formula, symmetry, functional, result
Al6PtRu5, "Immm, No. 71", r2SCAN, mean atoms-in-molecules (AIM) charge on Ru -2.08 e; mean atoms-in-molecules (AIM) charge on Pt -2.22 e; mean atoms-in-molecules (AIM) charge on Al 2.10 e
thiospinel Co2S4Zn, -, r2SCAN, mean atoms-in-molecules (AIM) charge on Zn 0.93 e; mean atoms-in-molecules (AIM) charge on Co 0.83 e; mean atoms-in-molecules (AIM) charge on S -0.65 e
CaAg2Ge, P4/nmm, r2SCAN, mean atoms-in-molecules (AIM) charge on Ca 1.43 e; mean atoms-in-molecules (AIM) charge on Ag -0.26 e; mean atoms-in-molecules (AIM) charge on Ge -0.91 e
Ce3ClGa4, "I4/mcm, No. 140", r2SCAN, mean atoms-in-molecules (AIM) charge on Ce 1.40 e; mean atoms-in-molecules (AIM) charge on Ga -0.83 e; mean atoms-in-molecules (AIM) charge on Cl -0.90 e
HfMnSi, "P-62m, No. 189", r2SCAN, mean atoms-in-molecules (AIM) charge on Hf 1.46 e; mean atoms-in-molecules (AIM) charge on Mn 0.09 e; mean atoms-in-molecules (AIM) charge on Si -1.54 e
MgPt2AuO6, Cmmm, r2SCAN, mean atoms-in-molecules (AIM) charge on Mg 1.77 e; mean atoms-in-molecules (AIM) charge on Pt 1.48 e; mean atoms-in-molecules (AIM) charge on Au 1.11 e; mean atoms-in-molecules (AIM) charge on O -0.97 e
Nb2FeIr5, Amm2, r2SCAN, mean atoms-in-molecules (AIM) charge on Nb 1.56 e; mean atoms-in-molecules (AIM) charge on Fe 0.45 e; mean atoms-in-molecules (AIM) charge on Ir -0.71 e
AuCu2Ga2, "C2/m, No. 12", r2SCAN, mean atoms-in-molecules (AIM) charge on Cu -0.04 e; mean atoms-in-molecules (AIM) charge on Au -0.60 e; mean atoms-in-molecules (AIM) charge on Ga 0.34 e
Bi3CoZr5, "P63/mcm, No. 193", r2SCAN, mean atoms-in-molecules (AIM) charge on Zr 1.14 e; mean atoms-in-molecules (AIM) charge on Co -1.50 e; mean atoms-in-molecules (AIM) charge on Bi -1.40 e
TiMn6Si6, P6/mmm, r2SCAN, mean atoms-in-molecules (AIM) charge on Ti 1.46 e; mean atoms-in-molecules (AIM) charge on Mn 0.13 e; mean atoms-in-molecules (AIM) charge on Si -0.38 e
C4H10O3S, "P21/c, No. 14", r2SCAN+rVV10, mean atoms-in-molecules (AIM) charge on C 0.19 e; mean atoms-in-molecules (AIM) charge on H 0.18 e; mean atoms-in-molecules (AIM) charge on O -1.25 e; mean atoms-in-molecules (AIM) charge on S 1.22 e
CaLa4P5, "Immm, No. 71", r2SCAN+rVV10, mean atoms-in-molecules (AIM) charge on Ca 1.46 e; mean atoms-in-molecules (AIM) charge on La 1.70 e; mean atoms-in-molecules (AIM) charge on P -1.65 e
BaSn3, "R-3m, No. 166", r2SCAN, mean atoms-in-molecules (AIM) charge on Ba 1.20 e; mean atoms-in-molecules (AIM) charge on Sn -0.40 e
C17H18N2OS, "P-1, No. 2", r2SCAN+rVV10, mean atoms-in-molecules (AIM) charge on C 0.13 e; mean atoms-in-molecules (AIM) charge on H 0.09 e; mean atoms-in-molecules (AIM) charge on O -1.21 e; mean atoms-in-molecules (AIM) charge on N -1.32 e; mean atoms-in-molecules (AIM) charge on S -0.01 e
IrMg2Sc, "Cmcm, No. 63", r2SCAN, mean atoms-in-molecules (AIM) charge on Sc 1.46 e; mean atoms-in-molecules (AIM) charge on Mg 1.40 e; mean atoms-in-molecules (AIM) charge on Ir -4.26 e
Ge5Sc6, "Ibam, No. 72", r2SCAN, mean atoms-in-molecules (AIM) charge on Sc 1.50 e; mean atoms-in-molecules (AIM) charge on Ge -1.80 e
SiYZn, "I41md, No. 109", r2SCAN, mean atoms-in-molecules (AIM) charge on Y 1.68 e; mean atoms-in-molecules (AIM) charge on Zn -0.60 e; mean atoms-in-molecules (AIM) charge on Si -1.09 e
InNbTi3, "Cmcm, No. 63", r2SCAN, mean atoms-in-molecules (AIM) charge on Ti 0.71 e; mean atoms-in-molecules (AIM) charge on Nb -1.01 e; mean atoms-in-molecules (AIM) charge on In -1.13 e
MgZrAu6, C2/m, r2SCAN, mean atoms-in-molecules (AIM) charge on Mg 1.65 e; mean atoms-in-molecules (AIM) charge on Zr 1.87 e; mean atoms-in-molecules (AIM) charge on Au -0.59 e
CP3Sc8Te3, "R-3m, No. 166", r2SCAN, mean atoms-in-molecules (AIM) charge on Sc 1.60 e; mean atoms-in-molecules (AIM) charge on C -2.40 e; mean atoms-in-molecules (AIM) charge on P -2.06 e; mean atoms-in-molecules (AIM) charge on Te -1.41 e
Ca2IrLi3O6, "C2/m, No. 12", r2SCAN, mean atoms-in-molecules (AIM) charge on Li 0.90 e; mean atoms-in-molecules (AIM) charge on Ca 1.55 e; mean atoms-in-molecules (AIM) charge on Ir 1.90 e; mean atoms-in-molecules (AIM) charge on O -1.28 e
BiIn2Y, "P4/mmm, No. 123", r2SCAN+rVV10, mean atoms-in-molecules (AIM) charge on Y 1.53 e; mean atoms-in-molecules (AIM) charge on In -0.36 e; mean atoms-in-molecules (AIM) charge on Bi -0.81 e
GaInS2Te2Zn, "P1, No. 1", r2SCAN+rVV10, mean atoms-in-molecules (AIM) charge on Zn 0.77 e; mean atoms-in-molecules (AIM) charge on In 1.07 e; mean atoms-in-molecules (AIM) charge on Ga 1.01 e; mean atoms-in-molecules (AIM) charge on Te -0.51 e; mean atoms-in-molecules (AIM) charge on S -0.92 e
Mo3Sb2Ti3, "R32, No. 155", r2SCAN, mean atoms-in-molecules (AIM) charge on Ti 1.15 e; mean atoms-in-molecules (AIM) charge on Mo -0.40 e; mean atoms-in-molecules (AIM) charge on Sb -1.12 e
As2Ba8Pd, "C2/m, No. 12", r2SCAN, mean atoms-in-molecules (AIM) charge on Ba 0.73 e; mean atoms-in-molecules (AIM) charge on Pd -1.83 e; mean atoms-in-molecules (AIM) charge on As -1.99 e
IrLa6Pt2Rh, "R3, No. 146", r2SCAN, mean atoms-in-molecules (AIM) charge on La 1.28 e; mean atoms-in-molecules (AIM) charge on Rh -1.81 e; mean atoms-in-molecules (AIM) charge on Ir -2.03 e; mean atoms-in-molecules (AIM) charge on Pt -1.91 e
LaRu2SiP, I4mm, r2SCAN, mean atoms-in-molecules (AIM) charge on La 1.58 e; mean atoms-in-molecules (AIM) charge on Ru -0.62 e; mean atoms-in-molecules (AIM) charge on Si 0.31 e; mean atoms-in-molecules (AIM) charge on P -0.64 e
Pt9RhSc2, "P4/mmm, No. 123", r2SCAN, mean atoms-in-molecules (AIM) charge on Sc 1.72 e; mean atoms-in-molecules (AIM) charge on Rh 0.31 e; mean atoms-in-molecules (AIM) charge on Pt -0.42 e
Fe2Ga, "P63/mmc, No. 194", r2SCAN, mean atoms-in-molecules (AIM) charge on Fe 0.08 e; mean atoms-in-molecules (AIM) charge on Ga -0.16 e
C2Sc3Te2Y, "P3m1, No. 156", r2SCAN, mean atoms-in-molecules (AIM) charge on Y 1.77 e; mean atoms-in-molecules (AIM) charge on Sc 1.71 e; mean atoms-in-molecules (AIM) charge on C -2.23 e; mean atoms-in-molecules (AIM) charge on Te -1.22 e
LaRu2Sn2, "I4/mmm, No. 139", r2SCAN, mean atoms-in-molecules (AIM) charge on La 1.62 e; mean atoms-in-molecules (AIM) charge on Ru -0.76 e; mean atoms-in-molecules (AIM) charge on Sn -0.05 e
BaO2Y2, "I4/mmm, No. 139", r2SCAN+rVV10, mean atoms-in-molecules (AIM) charge on Ba 0.70 e; mean atoms-in-molecules (AIM) charge on Y 1.16 e; mean atoms-in-molecules (AIM) charge on O -1.51 e